Computed values

## non-crystalline InGaZnO4 formed by cooling at 270 kelvin per picosecond, O atom (bonded to 1 In and 2 Ga; 3.57 Å from the defect) at interstitial H (charge -1; as a hydroxyl; nearest metals Ga at 2.5 Å, Zn at 2.6 Å, Ga at 2.6 Å, In at 2.8 Å and Ga at 3.0 Å)
HSE06 on r2SCAN geometries results
remark: such values missed their lab check; a learned potential made the glass; metals trap two of the electrons, and in HSE06 such forms are almost never as stable as charge +1; includes a lasting rearrangement of the glass
oxygen-17 quadrupolar coupling C_Q: 6.06 MHz